Computed values

| compound | space group | functional | remark | net magnetic moment [μB/atom] |
|---|---|---|---|---|
| AcVO4 | Pna21, No. 33 | DFT (r2SCAN) | - | 0.00 |
| BiInS3 | Pnma, No. 62 | r²SCAN+rVV10 | - | 0.00 |
| CaInS2Cl | P3m1, No. 156 | hybrid DFT (HSE06) | - | 0.00 |
| ZnFe5O9 | P-1, No. 2 | r²SCAN+U | - | 0.27 |
| Mg7TeI12 | R-3 | r²SCAN+rVV10 | - | 0.00 |
| Mn3FeOs4 | Amm2, No. 38 | DFT (r2SCAN) | - | 0.03 |
| PbIn16Se7S16 | Cm, No. 8 | HSEsol | - | 0.00 |
| V4Sb7Se17 | P1, No. 1 | r²SCAN+D4 | the magnetic order is undecided | 0.25 |
| (NH4)4KMgZn6In2F21 | P1 | DFT (r2SCAN) | - | 0.00 |
| ordered Ca2Sb0.5As0.5 | I4mm, No. 107 | r²SCAN+rVV10 | - | 0.00 |
| ScGaB | P-3m1 | DFT (r2SCAN) | - | 0.00 |
| LaDyAl2O6 | Pmn21, No. 31 | DFT (r2SCAN) | 4f moments left out | 0.00 |
| Cu2TiO3 | Pccm | DFT (r2SCAN) | - | 0.00 |
| Sr4Al2Sb2Te3 | P63/mmc, No. 194 | r²SCAN+rVV10 | - | 0.00 |
| Cs2PaO3 | Cmcm | r²SCAN+rVV10 | - | 0.00 |
| Hf5GaSb3 | P63/mcm, No. 193 | DFT (r2SCAN) | - | 0.00 |
| La2Ti3O9 | Cm, No. 8 | DFT (r2SCAN) | - | 0.00 |
| Ba2Sc8Co3Ir5 | I4/mmm, No. 139 | DFT (r2SCAN) | - | 0.00 |
| rutile TiO2 | P42/mnm | r²SCANh | - | 0.00 |
| Li2GeSe3 | Cmc21 | r²SCAN+rVV10 | - | 0.00 |
| B1 aluminum nitride | - | r²SCAN+rVV10 | - | 0.00 |
| Ca2In2As2Te | P63/mmc, No. 194 | r²SCAN+rVV10 | - | 0.00 |
| BeSiAsP | Cc, No. 9 | DFT (r2SCAN) | - | 0.00 |
| HgAl2O4 | Fd-3m | DFT (r2SCAN) | - | 0.00 |